Simulation summary

| formula | symmetry | case | theory | remark | result |
|---|---|---|---|---|---|
| Al$_{2}$O$_{3}$ (aluminum oxide) | R$\bar{3}$c | Co$_{\mathrm{i}}$ diffusion, corundum, triply positive | r²SCAN | only the highest hops were relaxed with spin polarisation; At the saddle of hop 2, ⟨S²⟩ is above 1, so a quintet or higher spin is mixed in too; At the saddle of hop 2 the triplet is lower still, by 0.44 eV, so the defect may change its spin there; Yamaguchi's spin projection, with the triplet's ⟨S²⟩ of 2.19, would put the pure singlet at the saddle of hop 2 at roughly 4.6 eV | migration barrier at least along [0 0 1] 3.89 eV |
| SiC (silicon carbide) | F$\bar{4}$3m | Si-vacancy-assisted migration of Si-site Te, 3C, net charge 0 | r²SCAN | With closed shells: r2SCAN's barrier changed by +0.47 eV from the smaller supercell to the larger, so it may not be converged in the cell's size; only the highest hops were relaxed with spin polarisation | migration barrier at least along [1 0 0] 5.20 eV |
| Si$_{2}$N$_{2}$O (disilicon dinitride oxide) | Cmc2$_{1}$ | N-vacancy-assisted migration of N-site F, orthorhombic, triply positive | r²SCAN | In r2SCAN the search met a form with two or more host atoms on other elements' sites, 2.5 eV under the path's top; Of the many placings with an O atom on a site of N, only 15 close ones were among the starts; A path along [0 1 0] comes close, and with spin polarisation could be as low, so travel needn't be confined to one direction | barrier to migration in the [0 0 1] direction 5.15 eV; energy of the highest saddle point for an impurity jump 5.15 eV; upper limit of the migration energy for three-dimensional diffusion 7.60 eV |
| BN | F-43m | Cl migration by the interstitial mechanism, zinc-blende, charge -1 | r²SCAN | only the highest hops were relaxed with spin polarisation | migration barrier at least along [0 1 0] 2.55 eV |
| LaAlO$_{3}$ (LAO) | R$\bar{3}$c | As$_{\mathrm{i}}$ diffusion, rhombohedral, triply positive | r²SCAN | only the highest hops were relaxed with spin polarisation | migration barrier at least along [1 2 $\bar{1}$] 1.13 eV |
| GaP | F-43m | La migration by the interstitial mechanism, zinc-blende, charge +3 | HSE | - | migration barrier in all three dimensions 0.68 eV |